Calculated properties

Within RPBE//rev-vdW-DF2, Ni(NO) adsorbed on Al-terminated NiAl(100) (remark: the same calculation in rev-vdW-DF2 missed its lab check; some starts fell apart, so it may be short-lived) is found to have a formation energy ΔE_f with respect to solid nickel and gaseous NH3, H2O and H2 of 1.43 eV.
Within DFT (r2SCAN), an O vacancy near the interface of nitrided SiO2 on Si(001) (4.0 Å into the amorphous SiO2 from interface 1, at a site bonded to 2 Si) (remark: one site in one model; the same calculation in HSE06 missed its lab check) is found to have a U_eff (q = +1) of -1.68 eV.